- NbAl [P21/m]: PBEsol transverse elastic wave velocity in the polycrystal 3.227 km/s, Debye temperature derived from elastic moduli 423.1 K
- FrK3Br4 [Cmmm]: TM (remark: doubtful: it includes the strain energy of another functional's geometry) formation enthalpy -1.9 eV per atom
- Zr2VIn3 [R-3m], on the lattice of Zr2VAl3: PBEsol+SOC DOS near EF (about ±0.2 eV) 0.793 states/eV per atom, largest on-site spin moment 0.642 μB, largest single-atom μ_orb (magnitude) 0.033 μB
- KAgC2 [P4/mmm]: MACE-MPA-0 (machine-learned potential) formation enthalpy 0.3 eV per atom